First-principles data

Crystal  Case  Method  Remark  Ir 4f7/2 binding energy (referenced to the Fermi level, calibrated to one measured line) [eV]  Iridium 4f7/2 core-electron binding energy shift (ΔCEBE) from the same level in the substrate [eV]  Initial-state component of the Ir 4f7/2 binding energy shift with respect to the substrate line [eV]  Final-state relaxation term in BE(Ir 4f7/2) − BE(substrate Ir 4f7/2) [eV]
bare Ir(111)  surface Ir atom (bonded to 9 Ir, and to Br of the adsorbate; level with the adsorbate-free surface's top heavy atom; one of 6 alike) beside reacted Br2 (split into 2 × Br (on Ir)), coverage 0.98 per nm²  r2SCAN ΔSCF on r2SCAN+rVV10 geometries  other products may be lower  60.45  -0.36  -0.33  -0.03